(Ge2O)≡Al in place of (Ge2O)≡Ge• near the GeO2/Ge(001) interface, 0.8 angstroms inside the germanium from interface 1; HSE06 (remark: one site in one model; the defect moves or rebonds away from this site; a hybrid's energy for a metal is a doubtful reference; not checked against measurements); passivation reaction energy (negative if exothermic) exchanging atoms with fcc Al and Ge (Fermi level at mid-gap of Ge) -2.55 eV